## In2W2O7 (P-1)
r2SCAN results
net magnetic moment: 0.00 μB per atom

## ThBeAlC2 (thorium beryllium aluminum carbide) (P3m1)
vdW-DF-cx results
net magnetic moment: 0.00 μB per atom